Computed values

According to rev-vdW-DF2//r2SCAN+rVV10, the reaction [C5H7O2]* + Mo(PhEt)2 → [C5H7O2]Mo(PhEt)* + PhEt (Mo(PhEt)2 = bis(ethylbenzene)molybdenum) at a full inhibitor layer of acetylacetone (enol) (bound by Hacac + NH2* → C5H7O2* + NH3; 3.4 per nm²) on a-Si3N4 with 4.3 NH2/nm² and 4.3 NH/nm² (1.16 nm² of surface per supercell) (remark: not checked against measurements; from a constrained structure, not a true saddle; its edge-sharing tetrahedra may be unusually reactive; one patch of a glass that a learned potential made; the products lie above the transition state; the slab has a lower form) has a transition-state energy (relative to the separated reactants) of 1.06 eV.
According to rev-vdW-DF2//r2SCAN+rVV10, the reaction HfCl4 → HfCl3* + Cl* at a full inhibitor layer of ethanethiol (bound by EtSH → C2H5S* + ½ H2; 6.3 per nm²) on bare ruthenium(0001) (1.57 nm² of surface per supercell) (remark: not checked against measurements; a higher saddle may lie on the way; from a constrained structure, not a true saddle; the inhibitors move aside, over an unknown barrier) has a transition-state energy (relative to the separated reactants) of 2.84 eV, an activation barrier (from the adsorbed state) of 3.11 eV and a shift of the transition-state energy by the inhibitor (inhibited less uninhibited surface, each at its best site) of 5.16 eV.
According to HSE06-D3(BJ)//r2SCAN+rVV10, the reaction O-H* + HfCl4 → O-HfCl3* + HCl at a full inhibitor layer of 2,2,6,6-tetramethyl-3,5-heptanedione (enol) (bound by Hthd + OH* → C11H19O2* + H2O; 1.4 per nm²) on OH-terminated amorphous SiO2 (4.1 OH nm⁻²) (1.45 nm² of surface per supercell) (remark: not checked against measurements; a higher saddle may lie on the way; an unconfirmed saddle; one patch of a glass that a learned potential made; the reference layer relaxed to a lower form; the slab has a lower form) has a transition-state energy (relative to the separated reactants) of -0.44 eV, an activation barrier (from the adsorbed state) of 0.64 eV and a shift of the transition-state energy by the inhibitor (inhibited less uninhibited surface, each at its best site) of 0.29 eV.
According to r2SCAN+rVV10, the reaction MoO2Cl2 → MoCl* + O* + O* + Cl* (in which further bonds part too) on bare tungsten(110) (1.13 nm² of surface per supercell) (remark: this method missed its lab check on barriers; a higher saddle may lie on the way; a lower path may exist; other bonds change too) has a transition-state energy (relative to the separated reactants) of -5.03 eV and a largest barrier from a minimum on the path itself of 0.30 eV.
At the rev-vdW-DF2//r2SCAN+rVV10 level, the reaction O-[C4H12NSi]* + MoF6 → O-MoF5* + [C4H12NSi]F at a full inhibitor layer of bis(dimethylamino)dimethylsilane (bound by SiMe2(NMe2)2 + H* → SiC4H12N* + C2H7N; 1.8 per nm²), less one molecule per cell, on amorphous Al2O3 with 7.2 OH per nm² (1.11 nm² cell) (remark: not checked against measurements; from a constrained structure, not a true saddle; one patch of a glass that a learned potential made; the slab has a lower form) shows a transition-state energy (relative to the separated reactants) of 0.16 eV and an activation barrier (from the adsorbed state) of 1.02 eV.